Calculated properties

PBE predicts that Mg1 Nb2 Se6 (P4$_2$/mnm, tetragonal) has a calculated density of 5.086 g cm⁻³, a mean nearest-neighbour distance of 2.547 angstrom, a unit cell dimension a of 6.348 angstrom, a unit-cell parameter c of 11.08 angstrom and an average of the 3 shortest interatomic distances from the Se site of 2.617 angstrom.
PBE gives Al2 Ga1 N1 P2 (Imm2, orthorhombic) a calculated density of 3.221 g cm⁻³, a mean nearest-neighbour distance of 2.086 angstrom, a unit cell dimension a of 3.670 angstrom, a b-axis lattice constant of 11.00 angstrom, a unit-cell parameter c of 5.098 angstrom and an average of the 4 shortest interatomic distances from the P site of 2.359 angstrom.
PBEsol gives Hf1 O3 Sr1 (Amm2, orthorhombic) a calculated density of 7.584 g cm⁻³, a mean nearest-neighbour distance of 2.177 angstrom, a unit cell dimension a of 4.094 angstrom, a b-axis lattice constant of 5.789 angstrom, a unit-cell parameter c of 5.803 angstrom and a shortest distance between hafnium and a neighbouring atom of 2.032 angstrom. As measured, Hf1 O3 Sr1 (perovskite) has a density of 7.74 g/cm³ (from unit-cell volume).
PBE predicts that Br3 N3 Pb2 Zr2 (Pmm2, orthorhombic) has a calculated density of 5.766 g cm⁻³, a mean nearest-neighbour distance of 2.500 angstrom, a unit cell dimension a of 4.500 angstrom, a b-axis lattice constant of 13.51 angstrom, a unit-cell parameter c of 4.163 angstrom and an average distance from the Br site to its first coordination shell of 3.363 angstrom.